Calculated properties

1. W substituting for Ga together with added F near the amorphous SiO2/amorphous InGaZnO4 interface (structural model 2), a-InGaZnO4 side of interface 1, d = 6.8 Å: HSE06 hybrid DFT (remark: one site in one model; shallow levels aren't counted; includes a wider rearrangement of the stack) stable charge across the gap of amorphous InGaZnO4 2 e
2. V_O with added F near the a-Al2O3/a-InGaZnO4 interface, a-InGaZnO4 side of interface 2, d = 6.6 Å: HSE06 hybrid DFT (remark: one site in one model; shallow levels aren't counted) stable charge across the gap of amorphous InGaZnO4 1 e